DFT results

InGaZnO4 quenched into the amorphous state at 270 K ps⁻¹, O atom (neighbours Ga at 1.84 Å (which has 4 O), In at 2.15 Å (6 O), In at 2.18 Å (4 O); 3.61 Å from the defect) at an O vacancy holding one H (charge -1; as H on metal; the missing O was bonded to 2 In and 1 Ga; nearest metals In at 1.8 Å, Ga at 2.1 Å, In at 2.4 Å, In at 3.5 Å and Ga at 3.5 Å)
functional: DFT-r2SCAN
remark: such values missed their lab check; a learned potential made the glass; it may ionize in a larger cell; metals trap two of the electrons, and in HSE06 such forms are almost never as stable as charge +1
quadrupole coupling C_Q of ¹⁷O: 5.94 MHz
field-gradient asymmetry η: 0.30